Compound  Symmetry  Case  Theory  Remark  Result
Ga₂S₂Te  I4₁md  -  AM05  -  formation energy -0.58 eV/atom
Cd₂HgZnTe₄  P3m1  +4.5% shear strain between [0001] and [11-20]  HISS  -  lowest optical phonon at the zone centre (negative if imaginary) 23.31 cm⁻¹
BeCd₂S₃  P-3m1  -  AFQMC  -  cohesive energy 3.112 eV/atom
Hg8S6TeSe  Pm  -  Stillinger-Weber (force field)  without LO-TO splitting  highest zone-center phonon 346 cm-1